[PBEsol] Ni₂HfSi₃ in #115: volume per atom = 14.6 Å^3/atom
[PBEsol] AuCuAl2O4 in P-6m2: elastic stiffness c13 = 101.4 GPa, elastic stiffness c33 = 537.6 GPa, elastic stiffness c44 = 36.28 GPa, polycrystalline Poisson's ratio ν (Hill average) = 0.317, polycrystalline longitudinal sound velocity = 6.264 km/s, polycrystalline transverse sound velocity = 3.245 km/s
[r2SCAN+SOC] Ga₂NbTi₃N₂ in #156: volume per atom = 13.2 Å^3/atom
[PBEsol] CuRhMo₃Ti₃ in #146: density of electronic states g(E) within roughly 0.2 eV on either side of the Fermi level = 0.814 states/eV per atom, GH = 88.76 GPa, VRH-averaged elastic modulus E = 232.9 GPa, elastic stiffness c11 = 320.6 GPa, elastic stiffness c12 = 144.8 GPa, elastic stiffness c13 = 159.7 GPa